| compound | system | method | remark | result |
|---|---|---|---|---|
| NH adlayer on the Al-terminated NiAl(100) surface | in-plane cell area 1.0 nm² | RPBE//rev-vdW-DF2 | not checked against measurements; the surface itself rearranges; lies above a mixture of thinner and denser layers in rev-vdW-DF2 | E_f per adsorbate at 4.0 nm⁻² (average, referenced to NH₃(g) and H₂(g)) -0.80 eV |
| CHC adsorbed on Ru(0001) | in-plane cell area 1.02 nm² | r²SCAN+rVV10//rev-vdW-DF2 | - | E_f per adsorbate at 1.0 nm⁻² (average, referenced to CH₄(g) and H₂(g)) 1.99 eV; E_f per adsorbate at 2.9 nm⁻² (average, referenced to CH₄(g) and H₂(g)) 2.07 eV; E_f per adsorbate at 3.9 nm⁻² (average, referenced to CH₄(g) and H₂(g)) 2.14 eV; E_f per adsorbate at 4.9 nm⁻² (average, referenced to CH₄(g) and H₂(g)) 2.32 eV; E_f per adsorbate at 5.9 nm⁻² (average, referenced to CH₄(g) and H₂(g)) 2.43 eV; E_f per adsorbate at 6.9 nm⁻² (average, referenced to CH₄(g) and H₂(g)) 2.60 eV |
| an adlayer of atomic O on Rh(111) | 1.01 nm² cell | optB88-vdW//rev-vdW-DF2 | - | average formation energy per adsorbate with respect to O₂ gas, 1.0 adsorbates/nm² -2.23 eV; average formation energy per adsorbate with respect to O₂ gas, 4.0 adsorbates/nm² -2.16 eV; average formation energy per adsorbate with respect to O₂ gas, 6.0 adsorbates/nm² -2.05 eV; average formation energy per adsorbate with respect to O₂ gas, 7.9 adsorbates/nm² -1.98 eV; average formation energy per adsorbate with respect to O₂ gas, 9.9 adsorbates/nm² -1.81 eV; average formation energy per adsorbate with respect to O₂ gas, 11.9 adsorbates/nm² -1.64 eV |
| adlayer of atomic Si on Ni/Si-terminated NiSi(010) (axes b < a < c) | in-plane cell area 1.16 nm² | optB88-vdW//rev-vdW-DF2 | not checked against measurements; at best metastable in rev-vdW-DF2 | E_f per adsorbate at 15.6 nm⁻² (average, referenced to SiH₄(g) and H₂(g)) -0.18 eV; E_f per adsorbate at 17.3 nm⁻² (average, referenced to SiH₄(g) and H₂(g)) 0.00 eV |
| overlayer of H atoms on C49-TiSi₂(021) (Si termination, a < c < b) | in-plane cell area 1.36 nm² | rev-vdW-DF2 | not checked against measurements | average formation energy per adsorbate with respect to H₂ gas, 18.4 adsorbates/nm² -0.16 eV |
| Al(CH₃) adsorbed on Ir(111) | in-plane cell area 1.03 nm² | r²SCAN+rVV10//rev-vdW-DF2 | not checked against measurements | mean formation energy per adsorbate at 1.0 per nm², against Al(s), CH₄(g) and H₂(g) -1.77 eV; mean formation energy per adsorbate at 2.9 per nm², against Al(s), CH₄(g) and H₂(g) -1.82 eV; mean formation energy per adsorbate at 3.9 per nm², against Al(s), CH₄(g) and H₂(g) -1.84 eV; mean formation energy per adsorbate at 5.8 per nm², against Al(s), CH₄(g) and H₂(g) -1.83 eV; mean formation energy per adsorbate at 6.8 per nm², against Al(s), CH₄(g) and H₂(g) -1.82 eV; mean formation energy per adsorbate at 8.7 per nm², against Al(s), CH₄(g) and H₂(g) -1.63 eV |
| layer of adsorbed cyclopentadienyl (Cp) on the Si-terminated (111) surface of CoSi₂ | in-plane cell area 1.49 nm² | optB88-vdW//rev-vdW-DF2 | not checked against measurements; the thin slab's top layer has slid | E_f per adsorbate at 3.4 nm⁻² (average, referenced to CH₄(g) and H₂(g)) 5.54 eV |
| adlayer of Cp on Mo(321) | in-plane cell area 1.67 nm² | RPBE//rev-vdW-DF2 | not checked against measurements; a forced packing, past saturation | E_f per adsorbate at 4.8 nm⁻² (average, referenced to CH₄(g) and H₂(g)) 6.55 eV; E_f per adsorbate at 5.4 nm⁻² (average, referenced to CH₄(g) and H₂(g)) 7.01 eV |
| CH₃CH(CH₂)CH₃* on Al/Ir-terminated IrAl(110) | in-plane cell area 1.02 nm² | rev-vdW-DF2 | not checked against measurements; at best metastable in rev-vdW-DF2; a forced packing, past saturation | E_f per adsorbate at 7.8 nm⁻² (average, referenced to CH₄(g) and H₂(g)) 4.78 eV |
| SiH adsorbed on Ni(111) | in-plane cell area 0.85 nm² | RPBE//rev-vdW-DF2 | not checked against measurements; at best metastable in rev-vdW-DF2 | E_f per adsorbate at 15.3 nm⁻² (average, referenced to SiH₄(g) and H₂(g)) -0.23 eV |
| an adlayer of atomic Al on Al/Co-terminated CoAl(110) | 0.91 nm² cell | optB88-vdW//rev-vdW-DF2 | not checked against measurements | E_form per adsorbate (mean, 14.3 nm⁻², μ_Al = bulk Al) -0.52 eV; E_form per adsorbate (mean, 15.4 nm⁻², μ_Al = bulk Al) -0.45 eV |
| CH₃O adsorbed on Si-terminated tetragonal MoSi₂(112) | in-plane cell area 1.24 nm² | r²SCAN+rVV10//rev-vdW-DF2 | not checked against measurements; the surface itself rearranges | adsorbate formation energy, averaged over all adsorbates at 6.5/nm², with respect to CH₄(g), H₂O(g) and H₂(g) -0.09 eV; adsorbate formation energy, averaged over all adsorbates at 7.3/nm², with respect to CH₄(g), H₂O(g) and H₂(g) -0.04 eV; adsorbate formation energy, averaged over all adsorbates at 9.7/nm², with respect to CH₄(g), H₂O(g) and H₂(g) 0.19 eV |
| N-covered Mo₅Si₃(110) surface with Si termination (atomic N adlayer) | in-plane cell area 1.01 nm² | rev-vdW-DF2 | not checked against measurements; lies above a mixture of thinner and denser layers in rev-vdW-DF2 | average formation energy per adsorbate with respect to N₂ gas, 4.0 adsorbates/nm² -0.76 eV; average formation energy per adsorbate with respect to N₂ gas, 6.0 adsorbates/nm² -0.62 eV; average formation energy per adsorbate with respect to N₂ gas, 8.0 adsorbates/nm² -0.55 eV |
| Cl adlayer on PtSi(011) with Si termination, indexed with b < a < c | in-plane cell area 1.58 nm² | RPBE//rev-vdW-DF2 | not checked against measurements | average formation energy per adsorbate with respect to Cl₂ gas, 0.6 adsorbates/nm² -2.19 eV; average formation energy per adsorbate with respect to Cl₂ gas, 2.5 adsorbates/nm² -2.20 eV; average formation energy per adsorbate with respect to Cl₂ gas, 3.8 adsorbates/nm² -2.20 eV; average formation energy per adsorbate with respect to Cl₂ gas, 5.1 adsorbates/nm² -2.20 eV; average formation energy per adsorbate with respect to Cl₂ gas, 5.7 adsorbates/nm² -2.00 eV; average formation energy per adsorbate with respect to Cl₂ gas, 6.3 adsorbates/nm² -1.85 eV |
| (CH₃)₃CN adlayer on the Si-terminated TaSi₂(10-12) surface | in-plane cell area 2.04 nm² | rev-vdW-DF2 | not checked against measurements; lies above a mixture of thinner and denser layers in rev-vdW-DF2 | adsorbate formation energy, averaged over all adsorbates at 3.4/nm², with respect to CH₄(g), NH₃(g) and H₂(g) 2.04 eV |
| NH₂ adsorbed on Pt(111) | in-plane cell area 1.29 nm² | RPBE//rev-vdW-DF2 | - | E_f per adsorbate at 0.8 nm⁻² (average, referenced to NH₃(g) and H₂(g)) 0.44 eV; E_f per adsorbate at 3.1 nm⁻² (average, referenced to NH₃(g) and H₂(g)) 0.53 eV; E_f per adsorbate at 4.7 nm⁻² (average, referenced to NH₃(g) and H₂(g)) 0.64 eV; E_f per adsorbate at 6.2 nm⁻² (average, referenced to NH₃(g) and H₂(g)) 0.72 eV; E_f per adsorbate at 9.3 nm⁻² (average, referenced to NH₃(g) and H₂(g)) 0.83 eV; E_f per adsorbate at 10.9 nm⁻² (average, referenced to NH₃(g) and H₂(g)) 0.91 eV |